Task: estimate the r2SCAN result for monoclinic Ag3In2AlO6 [C2/m].
Answer: static k value 9

Q: What does r2SCAN give for monoclinic KNa4(CN2)2(N3) [C2/m]?
A: The static k value is 6.

Q: What does r2SCAN give for orthorhombic MgNb2O4 [Pbcn]?
A: The static k value is 12.

Task: estimate the r2SCANh result for ScSbS3 [Pnma].
Answer: static k value 21

Task: estimate the r2SCANh result for cubic ordered Mg0.125Zn0.875Se [F-43m].
Answer: static k value 9

Q: What does r2SCAN+U, with HSE06's ε∞ give for tetragonal FeTiTaO6 [P4_2nm]?
A: The static k value is 57.

Task: estimate the r2SCAN+rVV10 result for MgSb2S4 [R-3m].
Answer: static k value 69

Q: What does PBEsol give for rhombohedral La4Ti3O12 [R-3]?
A: The static k value is 58.

Q: What does r2SCAN give for monoclinic LiMgGeSi2N5 [P2_1]?
A: The static k value is 9.

Q: What does PBE0 give for cubic radium difluoride [Fm-3m]?
A: The static k value is 8.

Task: estimate the r2SCAN+U+rVV10, with HSE06's ε∞ result for orthorhombic SrCu2O3 [Cmmm].
Answer: static k value 10

Q: What does r2SCAN give for trigonal scandium(III) oxide [P-3m1]?
A: The static k value is 25.
Measurements on Sc2O3 (Ia-3) find a static permittivity of 14.5.

Q: What does HSE06 give for CaTa3ON5 [Iba2]?
A: The static k value is 87.

Task: estimate the r2SCAN result for cubic tantalum dioxide bromide [Im-3].
Answer: static k value 12

Task: estimate the r2SCAN result for hexagonal calcium monoaluminate [P6_3mc].
Answer: static k value 5

Q: What does r2SCANh give for triclinic CuGaSi2AsP3 [P1]?
A: The static k value is 12.

Task: estimate the PBEsol+U result for K5MnZrNbO5F6 [P-421m].
Answer: static k value 38

Q: What does r2SCANh give for KHI2 [I4/mcm]?
A: The static k value is 11.

Task: estimate the r2SCAN+rVV10 result for monoclinic RbSb3Se5 [P2_1/c].
Answer: static k value 30

Q: What does r2SCAN give for tetragonal ordered Hf0.75Zr0.25O2 [P-42m]?
A: The static k value is 94.

Q: What does r2SCAN give for hexagonal CuIn2AlO5 [P-6m2]?
A: The static k value is 9.

Task: estimate the r2SCANh result for calcium metagermanate wollastonite [P-1].
Answer: static k value 7
When CaGeO3 (phase not stated) is measured, the static permittivity is 8.9 (ceramic, at 10 GHz).

Q: What does r2SCAN+rVV10, with HSE06's ε∞ give for La6O6(O2)5 [C2/m]?
A: The static k value is 19.

Task: estimate the r2SCAN result for M-yttrium orthotantalate [C2/c].
Answer: static k value 19